Simulation summary

clean Co(0001) vs. amorphous SiO$_{2}$ with 4.1 OH/nm², initial uptake of HfCl4 after the inhibitor (dimethylamino)trimethylsilane (100 Pa; a full layer wherever it stays), 10 Pa precursor partial pressure; transition-state theory on r2SCAN+rVV10 (no better than guessing on published processes) (remark: this method missed its lab check on sticking probabilities; first steps on ideal surfaces, not a film's selectivity; one patch of a glass that a learned potential made; the slab has a lower form; this approach missed its lab check on selectivity; uptake on Co(0001) is rough; uptake on SiO2 may be too high); log10 of the ratio of the uptake rate on Co(0001) to that on SiO$_{2}$ at 150 °C: 13.6; log10 of the ratio of the uptake rate on Co(0001) to that on SiO$_{2}$ at 250 °C: 11.7